Q: What does GGA-PBE give for a (112̄0)-oriented surface of InNTiZr in P6̄m2, No. 187 (6.4 Å thick layer)?
A: The work function Φ is 3.32 eV.

Q: What does r²SCAN give for a (111)-oriented surface of CaCd₃ in Pm3̄m, No. 221 (7.9 Å thick layer)?
A: The work function Φ is 3.37 eV.

Task: estimate the PBE0+D4 result for a substitutional oxygen impurity at the nitrogen site (O_N) in a sheet of BN (boron nitride) (1 in every 16 substituted).
Answer: work function Φ 1.41 eV

Task: estimate the r²SCAN result for a (112̄0)-oriented surface of C₂Ge₂Si₃Ta in P3m1, No. 156 (5.1 Å thick layer).
Answer: work function Φ 4.68 eV

Q: What does GGA-PBE give for a 2D sheet of ordered W₀.₅Mo₀.₅Te₂ in Pmn2₁, No. 31 (3-layer-thick film)?
A: The work function Φ is 4.30 eV.

Task: estimate the GGA-PBEsol result for a (001)-oriented surface of LiFeO₂ (lithium iron dioxide) in I4₁/amd, No. 141 (4.1 Å thick layer).
Answer: work function Φ 4.77 eV

Q: What does SCAN give for a (100)-oriented surface of Bi₂O₂S (bismuth oxysulphide) in I4/mmm, No. 139 (5.7 Å thick layer)?
A: The work function Φ is 4.51 eV.

Q: What does GGA-PBE give for a (100)-oriented surface of Ni₂Si₂Y in I4/mmm, No. 139 (5.9 Å thick layer)?
A: The work function Φ is 4.30 eV.